Calculated properties

r²SCAN predicts that a Sr_Lu center in C15 LuAl2 (1 of 8 replaced) has a substitutional energy of 1.32 eV.

r²SCAN predicts that a neutral O_i center in TaNbCN (space group P3m1, no. 156) (relative to the pure elements, supercell of 36 atoms) has an E_f of -0.11 eV.

GGA-PBE gives the (010) WVO4 surface (space group Cmmm, no. 65) (13.7 Å thick film) a DOS within ~0.2 eV of EF of 0.469 states/eV per atom, a spin polarization near EF of 48.80 % and a maximum spin magnetic moment on a single atom of 1.734 μ_B.

MACE-MPA-0 (machine-learned potential) predicts that Zr2IrAuSn2 (space group R3m, no. 160) has a lowest zone-center optical phonon frequency (negative if imaginary) of 62.04 1/cm.

HSE06@PBE predicts that a 2D slab of Mg2SnBr6 (space group C2/m, no. 12) (2-layer stack) has an electron affinity (EA) of 3.19 eV.

GGA-PBE gives the (100) surface of WMoC2 (space group Imm2) (8.8 Å film) a ⟨dNN⟩ of 2.132 Å, a slab thickness between the outermost nuclei of 7.122 Å and a shortest interatomic distance of 2.034 Å.

HSE06@PBE gives a 2D slab of In4AlGaSe6 (remark: doubtful) an electron affinity (EA) of 3.88 eV.

GGA-PBE gives the (100) MgSn surface (space group Pmmn, no. 59) (10.6 Å thick film) a DOS within ~0.2 eV of EF of 0.433 states/eV per atom.